{"formula": "ordered InGa₀.₅Al₀.₅O₃", "sg": "Cm", "case": "+2.25% uniaxial strain along [010], other dimensions held", "xc": "LDA", "remark": "doubtful", "orientationally averaged effective hole mass (harmonic average) [mₑ]": 2.333}
{"formula": "CdPbTe₂", "sg": "P3m1", "xc": "revPBE", "orientationally averaged effective hole mass (harmonic average) [mₑ]": 0.560}
{"formula": "CrGaO₃", "sg": "R32", "case": "+2.25% biaxial strain in the (0001) plane, other dimensions held", "xc": "PBEsol", "remark": "doubtful", "orientationally averaged effective hole mass (harmonic average) [mₑ]": 3.673}
{"formula": "Sn3Ge3N8", "sg": "R-3m", "case": "+2.25% biaxial strain in the (0001) plane, other dimensions held", "xc": "PBEsol", "remark": "doubtful", "orientationally averaged effective hole mass (harmonic average) [mₑ]": 1.123}